DFT results

[DFT (PBEsol)] trigonal PtTe₂ (platinum ditelluride) (space group P-3m1), under +0.75% shear between [1-100] and [11-20]: frequency of the lowest Γ-point optical mode (negative values denote imaginary frequencies) = 104.1 cm^-1
[r²SCAN0] cubic MgTiIrAl (space group F-43m), biaxially strained by +2.4% in the (001) plane: calculated minimum direct band gap = 2.625 eV
[r2SCAN meta-GGA] Rb2GaF5 (space group P4/mmm): crystallographic density Dx = 3.721 g/cm3, ⟨dNN⟩ = 2.151 Å, cell length a = 6.188 Å, unit-cell edge length c = 3.912 Å, average distance from the Rb site to its 10 nearest neighbors = 2.980 Å
[DFT (PBEsol)] monoclinic BaPbO₃ (barium plumbate) (space group C2/m) (remark: without LO-TO splitting): top zone-centre optical mode = 541 cm^-1